FeMn3Sc2 in No. 166 by PBEsol => lattice constant a 4.766 Å, lattice constant c 12.25 Å, density 6.422 g/cm³, mean distance to the nearest neighbour 2.535 Å
GePb2Sn in No. 156 by r2SCAN => lattice constant a 4.614 Å, lattice constant c 15.29 Å, density 7.136 g/cm³, mean distance to the nearest neighbour 2.790 Å, shortest distance from Sn to its first shell of neighbours 2.808 Å, longest distance from Sn to its first shell of neighbours 2.888 Å
Nb3AsP2 in Fdd2 by r2SCAN => lattice constant a 4.780 Å, lattice constant b 14.34 Å, lattice constant c 11.56 Å, density 6.969 g/cm³, mean distance to the nearest neighbour 2.554 Å, mean distance from Nb to its 6 nearest neighbours 2.572 Å
Sn3Si7 in Imm2 by r2SCAN => lattice constant a 4.047 Å, lattice constant b 4.091 Å, lattice constant c 29.07 Å, density 3.812 g/cm³, mean distance to the nearest neighbour 2.465 Å
InN4Sc2Y in No. 47 by r2SCAN => lattice constant a 3.296 Å, lattice constant b 4.701 Å, lattice constant c 6.518 Å, density 5.750 g/cm³, mean distance to the nearest neighbour 2.307 Å, shortest distance from Y to its first shell of neighbours 2.336 Å
InS in No. 166 by r2SCAN+D3(BJ) => lattice constant a 3.876 Å, lattice constant c 24.44 Å, density 4.603 g/cm³, mean distance to the nearest neighbour 2.522 Å, shortest distance from In to another atom 2.522 Å; vs experiment: InS (Pnnm): density = 5.18 g/cm³
InGaZnO4 in R3m, -2% biaxial strain in the (0001) plane by r2SCAN => lattice constant a 3.253 Å, lattice constant c 26.29 Å, density 6.492 g/cm³, mean distance to the nearest neighbour 1.976 Å, shortest distance from O to its first shell of neighbours 1.878 Å, longest distance from O to its first shell of neighbours 2.178 Å; vs experiment: InGaZnO4 (amorphous): density = 5.9 g/cm³ (film, X-ray reflectivity)
Al2As3B in No. 156, 4.5 GPa by r2SCAN => lattice constant a 3.746 Å, lattice constant c 9.365 Å, density 4.225 g/cm³, mean distance to the nearest neighbour 2.238 Å, shortest distance from Al to its first shell of neighbours 2.354 Å, longest distance from Al to its first shell of neighbours 2.422 Å
GaInN2 in No. 115 by r2SCAN => lattice constant a 3.345 Å, lattice constant c 4.798 Å, density 6.575 g/cm³, mean distance to the nearest neighbour 2.020 Å, shortest distance from In to its first shell of neighbours 2.145 Å, longest distance from In to its first shell of neighbours 2.145 Å
Cr2S3Se in P3m1, at 2 GPa by r2SCAN+D3(BJ) => lattice constant a 3.057 Å, lattice constant c 11.98 Å, density 4.778 g/cm³, mean distance to the nearest neighbour 2.292 Å, shortest distance from Cr to its first shell of neighbours 2.266 Å, longest distance from Cr to its first shell of neighbours 2.386 Å
Cd2MgO3SZn in No. 6 by HSE06 => lattice constant a 5.643 Å, lattice constant b 3.592 Å, lattice constant c 6.242 Å, density 5.178 g/cm³, mean distance to the nearest neighbour 2.078 Å, β of the conventional cell 91.20 °
Ga3PSb2 in No. 156, 2 GPa by r2SCAN => lattice constant a 4.139 Å, lattice constant c 10.16 Å, density 5.330 g/cm³, mean distance to the nearest neighbour 2.481 Å, shortest distance from Ga to its first shell of neighbours 2.342 Å, longest distance from Ga to its first shell of neighbours 2.629 Å